Computed values

Within r2SCAN, bromargyrite (silver monobromide) is found to have a νH of 0.398, a polycrystalline P-wave velocity of 3.032 km/s, a transverse acoustic velocity vT in polycrystalline form of 1.249 km/s and a Debye temperature ΘD from the average sound velocity of 145.5 K. In the lab, it shows a Poisson's ratio of 0.399, a longitudinal speed of sound of 2.9 km/s and a Debye temperature of 150 K. Within r2SCAN, Mg2Si in Fm-3m is found to have a νH of 0.161, a polycrystalline P-wave velocity of 7.962 km/s, a transverse acoustic velocity vT in polycrystalline form of 5.063 km/s and a Debye temperature ΘD from the average sound velocity of 598.6 K. Measurements on it find a Poisson's ratio of 0.18 and a Debye temperature of 398 K. Within PBE, γ-cuprous iodide is found to have a νH of 0.334, a polycrystalline P-wave velocity of 3.227 km/s, a transverse acoustic velocity vT in polycrystalline form of 1.610 km/s and a Debye temperature ΘD from the average sound velocity of 176.1 K. In experiments on it, the longitudinal speed of sound is 2.797 km/s (zincblende, single crystal, 300 K, Hill average of single-crystal constants, ultrasonic pulse) and the Debye temperature is 181 K (zincblende). cubic zinc monoxide (ZnO) in F-43m was studied in PBE+D3(BJ), where its νH equals 0.372, its polycrystalline P-wave velocity equals 5.795 km/s, its transverse acoustic velocity vT in polycrystalline form equals 2.613 km/s and its Debye temperature ΘD from the average sound velocity equals 382.7 K. In the lab, ZnO (P63mc) shows a Poisson's ratio of 0.358 (single crystal) and a longitudinal speed of sound of 6.4 km/s (300 K). In the lab, ZnO (zincite, P63mc) shows a transverse speed of sound of 2.803 km/s (polycrystal, 298 K, 99% dense, ultrasonic interferometry) and a Debye temperature of 410 K (polycrystal, 298 K, from elastic constants, 99% dense).